According to r²SCAN+rVV10, one Xe atom in a-C:H (36 at.% H, C₉₆H₅₄) (at one cell's bottleneck, in a ring of 21 C atoms, centred 1.62 Å from the nearest atom of the undisturbed glass, closest contact Xe to H 2.14 Å, at the transition state) (remark: the glass is a bond-switching model) has a net Bader charge of the xenon atom of 0.10 e, a Δr_max of the host atoms of 1.25 Å and an E_strain (glass) of 1.83 eV.